DFT results

fluorinated α-Al₂O₃ (0001) surface with an F coverage of 15.3 nm⁻², reaction AlI* + 2 F* → Al vacancy + AlF2I(g) at a top Al atom (originally bonded to 3 O and 3 F), 1.37 nm² supercell / ωB97M-V//r2SCAN+rVV10 (remark: not checked against measurements) / desorption energy of the etching product: 3.21 eV
e + BHI₂ → H + BI₂+ + 2e (dissociative ionization, gas phase) / PBE0-D3(BJ)//ωB97X-D3(BJ) (remark: not checked against measurements) / thermodynamic threshold energy at 0 K: 11.02 eV
gas-phase electron-impact dissociative ionization Ge(NH₂) + e⁻ → NH₂⁺ + Ge + 2e⁻ / CCSD(T)//ωB97X-D3(BJ) (remark: not checked against measurements; an atom's spin-orbit lowering may be too small) / thermodynamic threshold energy at 0 K: 14.74 eV
bare Ru(0001), band of the up-and-down vibration of H bonded to three Ru (one mode per cell) at the reacting site before the step NMe2* + H* → HNMe2 (earlier: HNMe2 dissociates at a bond to H), 1.0 nm² cell / r2SCAN+rVV10 (remark: such values missed their lab check in r2SCAN+rVV10) / ω_harm: 1129 cm-1 / harmonic wavenumber ν̃ of the deuterated analogue (D instead of H): 800 cm-1
single Ca impurity atom in amorphous BN with sp² bonding, for q = 0, averaged over cells with only the lowest-energy site of each counted / DD-PBE0 on r2SCAN geometries (remark: not checked against measurements; the glass is a bond-switching model; the guest binds to a flaw of the glass in some cells; the glass settled further in some cells; this method may prefer other sites) / formation energy with μ_Ca set to the energy of an isolated Ca atom: -4.19 eV
fluorinated β-Ga₂O₃ (010) surface with an F coverage of 11.6 nm⁻², ligand transfer F* + Zn(C2H5)2 → C2H5* + ZnF(C2H5), which hands C2H5 to a top Ga atom (originally bonded to 3 F and 2 O), 1.37 nm² supercell / rev-vdW-DF2//r2SCAN+rVV10 (remark: not checked against measurements; the product has a lower form; the surface is metastable, as it has a lower form) / E_rxn, isolated reactants to isolated products: 0.22 eV / energy of the desorbed gaseous product relative to its adsorbed state: 1.84 eV
HfO₂ on the In-terminated (001) face of InP, O atom (bonded to 3 Hf at 2.04 to 2.09 Å; 5.0 Å into the amorphous HfO2 from the interface) in a stack / PBEsol ΔSCF on HSE06 geometries (remark: atoms' shifts narrowly missed their lab check; one small model of the interface) / ΔBE(O 1s) vs. the amorphous HfO₂ interior mean: -0.04 eV / O 1s BE shift due to initial-state effects, relative to the average BE inside the a-HfO₂ layer: -0.10 eV / final-state term of ΔEB(O 1s) relative to the mean line inside the a-HfO₂: 0.06 eV
gas-phase reaction ScI → Sc + I / a collision-limit estimate on r2SCAN-D4//PBE0-D3(BJ) (remark: not checked against measurements; a ground state's spin is unsure) / log10 of the upper-bound first-order rate constant (s⁻¹) in the high-pressure limit at 200 °C: -21.3 / log10 of the upper-bound first-order rate constant (s⁻¹) in the high-pressure limit at 300 °C: -14.9 / log10 of the upper-bound first-order rate constant (s⁻¹) in the high-pressure limit at 400 °C: -10.5
W(110) (clean surface), reaction HfCpCl3 → Hf(C5H5)Cl2* + Cl* (HfCpCl3 = trichloro(cyclopentadienyl)hafnium) at a full inhibitor layer of aniline (bound by aniline → C6H6N* + ½ H2; 2.0 per nm²), less one molecule per cell,, surface cell area 1.48 nm² / optB88-vdW//r2SCAN+rVV10 (remark: not checked against measurements) / reaction energy to the adsorbed products, relative to the separated reactants: -2.49 eV
amorphous InGaZnO₄, Ga atom (bonded to 4 O; 3.57 Å from the defect) at an O vacancy holding one H (charge -1; as H on metal; the missing O was bonded to 2 In and 1 Zn; nearest metals In at 1.9 Å, Zn at 2.2 Å, In at 2.2 Å, Ga at 3.3 Å and Ga at 3.6 Å) / r²SCAN (remark: not checked against measurements; a learned potential made the glass; it may ionize in a larger cell; metals trap two of the electrons, and in HSE06 such forms are almost never as stable as charge +1; includes a lasting rearrangement of the glass; without the cell's charged background, about 0.2 eV higher per unit of positive charge; with the core hole its sign may differ) / ΔEB(Ga 1s, initial state) with respect to the pristine-film Ga average: -0.21 eV / defect-induced initial-state shift in the Ga 1s binding energy of the same atom: -0.16 eV
a free-standing (100) film of 6 cation layers cut from monoclinic (P21/c) Hf0.5Zr0.5O2, Hf and Zr in alternate planes, with 2 H2O taken up on each face per 27 Å² cell / LDA on r2SCAN+rVV10 geometries (remark: not checked against measurements) / formation energy relative to monoclinic P21/c bulk and gas-phase H₂O at 0 K: -158.8 meV per cation
Σ5 (310)[001] symmetric tilt coincidence-site-lattice boundary in CsCl-type RuAl with Ti occupying the Ru site, A = 0.84 nm² per solute / RPBE (remark: not checked against measurements) / solute-induced change in the work of separation per solute atom in the Rice-Wang model, lowest-energy site on either fracture surface (negative = embrittling): -0.51 eV
gas-phase reaction Ir(acac)(chd) → Ir(chd) + acac, acac: acetylacetonato, chd: 1,3-cyclohexadiene / a collision-limit estimate on r2SCAN-D4//PBE0-D3(BJ) (remark: not checked against measurements) / log10 of the upper-bound first-order rate constant (s⁻¹) in the high-pressure limit at 200 °C: -32.9 / log10 of the upper-bound first-order rate constant (s⁻¹) in the high-pressure limit at 300 °C: -23.4 / log10 of the upper-bound first-order rate constant (s⁻¹) in the high-pressure limit at 400 °C: -16.7
monoclinic HfO2 [P21/c], Li on Hf's site, net spin 1 μB at charge -2 and 0 μB at charge -3 / DD-r2SCAN (remark: one charge is never the lowest (negative U)) / ΔQ (-2/-3): 3.11 amu^½ Å / peak atomic displacement for the -2/-3 charge-state pair: 0.28 angstrom
organosilicate glass (SiCOH) with CH3/Si = 2/3 (Si₂₇C₁₈O₄₅H₅₄ model), reaction Si-O + NH3 → Si-NH2 + H-O of one molecule with one Si-O bond, before the reactant molecule is introduced, at a 1.61 Å bond chosen as representative, target Si bound to 4 O, leaving-group O shared by 2 Si with a bridging angle of 145° / r2SCAN+rVV10 (remark: the glass is a bond-switching model) / Bader effective charge of the Si being attacked: 3.27 e / Bader charge on the leaving O atom: -1.64 e
Hf₀.₅Zr₀.₅O₂ with the monoclinic P21/c structure, La acceptors on 18.8% of the cation sublattice, O-site vacancies (4.69%) providing charge compensation, zero stress, one Hf₁₃Zr₁₃La₆O₆₁ special quasirandom structure (SQS) / r2SCAN+rVV10 / Bader charge of La (average): 2.15 e / Bader charge of Hf (average): 2.71 e / Bader charge of Zr (average): 2.66 e / Bader charge of O (average): -1.36 e